Calculated properties

Formula; Space group; Theory; Result
monoclinic La2InGaO6; P21/c, No. 14; r²SCAN; "electrons per atom (filled shells, In 5p) 0.7; band centre from the valence band top (filled shells, In 5p) -2.74 eV; electrons per atom (filled shells, Ga 4s) 0.5; band centre from the valence band top (filled shells, Ga 4s) -5.36 eV; electrons per atom (filled shells, Ga 4p) 0.7; band centre from the valence band top (filled shells, Ga 4p) -3.08 eV"
rhombohedral CsFe(SeO3)(SeO4); R32, No. 155; r2SCAN+U; hole mass (in the ab plane) 28 m_e
orthorhombic Ba4Au3Ga; Pmm2, No. 25; r²SCAN; "interband ε2 (0.5 eV) 58; interband ε2 (0.75 eV) 35; interband ε2 (1 eV) 23; interband ε2 (1.25 eV) 16; interband ε2 (1.5 eV) 15; interband ε2 (2 eV) 8.4"
orthorhombic LaNiGa; Pnma, No. 62; r²SCAN; "electrons per atom (filled shells, La 5d) 2.4; band centre from the Fermi level (filled shells, La 5d) -2.30 eV; electrons per atom (filled shells, La 4f) 0.2; band centre from the Fermi level (filled shells, La 4f) -1.47 eV; electrons per atom (filled shells, Ni 3d) 8.8; band centre from the Fermi level (filled shells, Ni 3d) -1.82 eV"
tetragonal ScZr2Pd3; P4/mmm, No. 123; r²SCAN; volume 18 Å³ per atom
orthorhombic Ba3GeS5; Pnma, No. 62; r2SCAN+rVV10 shifted to the HSE06 gap; "refractive index at 589 nm (along a) 2.35; refractive index at 589 nm (along b) 2.33; refractive index at 589 nm (along c) 2.30"
orthorhombic Ba4FeRuO8; Cmmm, No. 65; r2SCAN+U; electron mass (along c) 1.1 m_e
rhombohedral barium hexafluoroplumbate(IV); R-3m, No. 166; r²SCAN; "elastic constant (C11) 88.4 GPa; elastic constant (C12) 42.4 GPa; elastic constant (C13) 28.5 GPa; elastic constant (C33) 115 GPa; elastic constant (C44) 16.2 GPa; elastic constant (C14) -5.9 GPa"
monoclinic Tl2PbHgO2; P21/m, No. 11; r2SCAN+rVV10; "mean Bader basin volume (Tl) 28.5 Å³; mean Bader basin volume (Pb) 23.3 Å³; mean Bader basin volume (Hg) 34.3 Å³; mean Bader basin volume (O) 14.0 Å³"
Na3Sc3USe8; R-3m; r2SCAN+rVV10; "energy above hull 22 meV/atom; cohesive energy 4.67 eV/atom; density 4.83 g/cm³; formation energy with spin-orbit coupling -1.760 eV/atom"
cubic ZrIr2Zn; Fm-3m, No. 225; r²SCAN; "states at the Fermi level per eV per atom of its element (Zr 4d) 0.060; states at the Fermi level per eV per atom of its element (Ir 5d) 0.10; states at the Fermi level per eV per atom of its element (Zn 3d) 0.002"
monoclinic Bi2MgMnSe4Br2; C2/m, No. 12; r2SCAN+rVV10; sizes of spin moments (with spin-orbit coupling, Mn) 4.33 μB